formula	symmetry	functional	result	observed
BaHfN2O8	C2/m	SevenNet-0+D3(BJ) (machine-learned potential)	shear modulus (Hill average) 27.30 GPa; Young's modulus (Hill average) 69.83 GPa; Poisson's ratio (Hill average) 0.279; longitudinal speed of sound in a polycrystal 4.281 km/s; transverse speed of sound in a polycrystal 2.371 km/s; elastic Debye temperature 330.7 K	-
BaNbSbO6	Cm	HISS	shear modulus (Hill average) 44.76 GPa; Young's modulus (Hill average) 115.7 GPa; highest zone-centre vibration of the computed cell 896.0 cm⁻¹; energy of mixing from BaNb2O6 and BaSb2O6 in the C2/m structure 22.82 meV/atom; Poisson's ratio (Hill average) 0.292; longitudinal speed of sound in a polycrystal 5.370 km/s	-
Cs3AuCl2	I4/mmm	MACE-MPA-0 (machine-learned potential)	shear modulus (Hill average) 4.65 GPa; Young's modulus (Hill average) 12.24 GPa; elastic constant C11 16.78 GPa; elastic constant C12 10.56 GPa; elastic constant C13 5.26 GPa; elastic constant C33 24.35 GPa	-
Sr2BaCaMg2P2As2	Cm	PET-OMat-S (machine-learned potential)	shear modulus (Hill average) 23.70 GPa; Young's modulus (Hill average) 59.37 GPa; highest zone-centre vibration of the computed cell 315.5 cm⁻¹; Poisson's ratio (Hill average) 0.253; longitudinal speed of sound in a polycrystal 4.476 km/s; transverse speed of sound in a polycrystal 2.575 km/s	-
PdNi8	I4/mmm	PET-OMat-S (machine-learned potential)	shear modulus (Hill average) 85.10 GPa; Young's modulus (Hill average) 223.2 GPa; elastic constant C11 330.6 GPa; elastic constant C12 100.3 GPa; elastic constant C13 162.3 GPa; elastic constant C33 265.9 GPa	-
Ta6CN2	P312	PET-OMAD-S (machine-learned potential)	shear modulus (Hill average) 133.7 GPa; Young's modulus (Hill average) 343.1 GPa; elastic constant C11 426.6 GPa; elastic constant C12 169.0 GPa; elastic constant C13 189.2 GPa; elastic constant C33 426.9 GPa	-
Be2Cd3S3Te2	R3m	PET-OMat-S (machine-learned potential)	shear modulus (Hill average) 14.29 GPa; Young's modulus (Hill average) 39.15 GPa; elastic constant C11 59.98 GPa; elastic constant C12 45.35 GPa; elastic constant C13 33.39 GPa; elastic constant C33 116.1 GPa	-
LaAgMgIn4	P4/mmm	PET-OMAD-S (machine-learned potential)	shear modulus (Hill average) 28.33 GPa; Young's modulus (Hill average) 72.71 GPa; elastic constant C11 92.14 GPa; elastic constant C12 25.47 GPa; elastic constant C13 41.41 GPa; elastic constant C33 107.6 GPa	-
GaAl6P2As5	R3m	PET-OMat-S (machine-learned potential)	shear modulus (Hill average) 41.13 GPa; Young's modulus (Hill average) 103.2 GPa; elastic constant C11 132.1 GPa; elastic constant C12 43.41 GPa; elastic constant C13 34.54 GPa; elastic constant C33 142.5 GPa	-
BaAuAs	P-6m2	PET-OMat-S (machine-learned potential)	shear modulus (Hill average) 26.44 GPa; Young's modulus (Hill average) 68.04 GPa; elastic constant C11 108.3 GPa; elastic constant C12 43.82 GPa; elastic constant C13 27.61 GPa; elastic constant C33 75.96 GPa	-
Ta3AsP2	Fdd2	DFT (PBEsol)	shear modulus (Hill average) 118.2 GPa; Young's modulus (Hill average) 298.6 GPa; highest zone-centre vibration of the computed cell 413.0 cm⁻¹; Poisson's ratio (Hill average) 0.263; longitudinal speed of sound in a polycrystal 5.582 km/s; transverse speed of sound in a polycrystal 3.167 km/s	-
barium thioaluminate	Cccm	PET-MAD-S 1.6+D3(BJ) (machine-learned potential)	shear modulus (Hill average) 22.30 GPa; Young's modulus (Hill average) 55.97 GPa; Poisson's ratio (Hill average) 0.255; longitudinal speed of sound in a polycrystal 4.757 km/s; transverse speed of sound in a polycrystal 2.729 km/s; elastic Debye temperature 307.4 K	-
YSn2N3	P-3m1	vdW-DF2	shear modulus (Hill average) 24.72 GPa; Young's modulus (Hill average) 69.00 GPa; elastic constant C11 190.2 GPa; elastic constant C12 81.58 GPa; elastic constant C13 59.94 GPa; elastic constant C33 209.2 GPa	-
Hf4TaNbC6	C2/m	PET-OMat-S (machine-learned potential)	shear modulus (Hill average) 179.8 GPa; Young's modulus (Hill average) 435.1 GPa; Poisson's ratio (Hill average) 0.210; longitudinal speed of sound in a polycrystal 6.351 km/s; transverse speed of sound in a polycrystal 3.847 km/s; elastic Debye temperature 551.8 K	-
Nb5In3	Cmmm	PET-OMat-S (machine-learned potential)	shear modulus (Hill average) 53.00 GPa; Young's modulus (Hill average) 140.6 GPa; Poisson's ratio (Hill average) 0.327; longitudinal speed of sound in a polycrystal 4.878 km/s; transverse speed of sound in a polycrystal 2.476 km/s; elastic Debye temperature 307.4 K	-
LiTaIrGa	F-43m	PET-OMat-S (machine-learned potential)	shear modulus (Hill average) 84.90 GPa; Young's modulus (Hill average) 220.6 GPa; elastic constant C11 245.3 GPa; elastic constant C12 151.6 GPa; elastic constant C44 126.3 GPa; Poisson's ratio (Hill average) 0.299	-
YCuOTe	P4/nmm	PET-OMAD-S (machine-learned potential)	shear modulus (Hill average) 32.13 GPa; Young's modulus (Hill average) 84.62 GPa; elastic constant C11 164.9 GPa; elastic constant C12 53.71 GPa; elastic constant C13 47.36 GPa; elastic constant C33 94.08 GPa	-
ordered CaTe0.25Se0.75	R-3m	PET-OMat-S+D3(BJ) (machine-learned potential)	shear modulus (Hill average) 32.38 GPa; Young's modulus (Hill average) 79.49 GPa; elastic constant C11 88.66 GPa; elastic constant C12 24.37 GPa; elastic constant C13 32.48 GPa; elastic constant C33 81.34 GPa	-
Hg6SSe5	P3m1	Stillinger-Weber (force field)	shear modulus (Hill average) 19.61 GPa; Young's modulus (Hill average) 52.49 GPa; elastic constant C11 81.94 GPa; elastic constant C12 42.46 GPa; elastic constant C13 38.26 GPa; elastic constant C33 85.63 GPa	-
scandium aluminate	R3c	PET-OMat-S (machine-learned potential)	shear modulus (Hill average) 97.49 GPa; Young's modulus (Hill average) 247.4 GPa; elastic constant C11 359.5 GPa; elastic constant C12 163.7 GPa; elastic constant C13 91.52 GPa; elastic constant C33 245.6 GPa	ScAlO3 (perovskite, Pnma): shear modulus 140 GPa (isotropic aggregate)
AgBiF4	P4/mmm	DFT (PBEsol)	shear modulus (Hill average) 24.32 GPa; Young's modulus (Hill average) 66.28 GPa; elastic constant C11 137.9 GPa; elastic constant C12 69.98 GPa; elastic constant C13 53.86 GPa	-
HfZr2Pd	P4/mmm	SevenNet-0 (machine-learned potential)	shear modulus (Hill average) 20.11 GPa; Young's modulus (Hill average) 57.32 GPa; elastic constant C11 156.2 GPa; elastic constant C12 117.4 GPa; elastic constant C13 117.5 GPa; elastic constant C33 138.0 GPa	-
Sc2Ru3Al	Cmmm	PET-MAD-S 1.6 (machine-learned potential)	shear modulus (Hill average) 69.01 GPa; Young's modulus (Hill average) 180.0 GPa; Poisson's ratio (Hill average) 0.304; longitudinal speed of sound in a polycrystal 5.692 km/s; transverse speed of sound in a polycrystal 3.019 km/s; elastic Debye temperature 404.1 K	-
Pd3Al2	I4/mmm	PET-OMAD-S (machine-learned potential)	shear modulus (Hill average) 35.61 GPa; Young's modulus (Hill average) 99.42 GPa; elastic constant C11 168.8 GPa; elastic constant C12 160.4 GPa; elastic constant C13 141.5 GPa; elastic constant C33 214.9 GPa	-
RbAuSeSO8	P1	DFT (PBEsol)	shear modulus (Hill average) 7.10 GPa; Young's modulus (Hill average) 17.99 GPa; highest zone-centre vibration of the computed cell 1274 cm⁻¹; energy of mixing from RbAuS2O8 and RbAuSe2O8 in the P-1 structure 1.594 meV/atom; Poisson's ratio (Hill average) 0.267; longitudinal speed of sound in a polycrystal 2.226 km/s	-
MgCu5	P-62m	EAM (force field)	shear modulus (Hill average) 19.62 GPa; Young's modulus (Hill average) 55.37 GPa; elastic constant C11 107.2 GPa; elastic constant C12 88.55 GPa; elastic constant C13 94.50 GPa; elastic constant C33 215.7 GPa	-
VSi3C4	Cm	MACE-MPA-0 (machine-learned potential)	shear modulus (Hill average) 93.25 GPa; Young's modulus (Hill average) 240.0 GPa; Poisson's ratio (Hill average) 0.287; longitudinal speed of sound in a polycrystal 9.456 km/s; transverse speed of sound in a polycrystal 5.168 km/s; elastic Debye temperature 774.0 K	-
BaCa2O3	Immm	Hartree-Fock+SOC	shear modulus (Hill average) 55.51 GPa; Young's modulus (Hill average) 139.0 GPa; Poisson's ratio (Hill average) 0.252; longitudinal speed of sound in a polycrystal 6.236 km/s; transverse speed of sound in a polycrystal 3.591 km/s	-
Cd5HgSe4Te2	P3m1	DFT (PBEsol)	shear modulus (Hill average) 13.69 GPa; Young's modulus (Hill average) 37.45 GPa; elastic constant C11 65.98 GPa; elastic constant C12 40.65 GPa; elastic constant C13 33.69 GPa; elastic constant C33 77.27 GPa	-
RbLiTeCl6	P312	PET-MAD-S 1.6 (machine-learned potential)	shear modulus (Hill average) 6.73 GPa; Young's modulus (Hill average) 17.45 GPa; elastic constant C11 26.94 GPa; elastic constant C12 11.25 GPa; elastic constant C13 9.60 GPa; elastic constant C33 17.19 GPa	-
HfNbNiSi3	Amm2	MACE-MPA-0 (machine-learned potential)	shear modulus (Hill average) 68.58 GPa; Young's modulus (Hill average) 177.9 GPa; Poisson's ratio (Hill average) 0.297; longitudinal speed of sound in a polycrystal 5.641 km/s; transverse speed of sound in a polycrystal 3.032 km/s; elastic Debye temperature 405.4 K	-
Ba3Hf2PbO9	P-3m1	SevenNet-0 (machine-learned potential)	shear modulus (Hill average) 79.44 GPa; Young's modulus (Hill average) 199.2 GPa; elastic constant C11 239.4 GPa; elastic constant C12 81.08 GPa; elastic constant C13 84.96 GPa; elastic constant C33 232.2 GPa	-